Simulation summary

Formula  Symmetry  Functional  Remark  Magnetic moment per atom [μ_B/atom]
Be1 Mg1 S2  Pna21  r²SCAN+rVV10  -  0.00
Hf1 O4 V1  C2/m  r²SCAN+U  the magnetic order is undecided  0.17
Ba1 I1 Si1  I-42m  r2SCAN  -  0.00
Ir1 S2 Sb1 Zn1  Pca21  r²SCAN+rVV10  -  0.00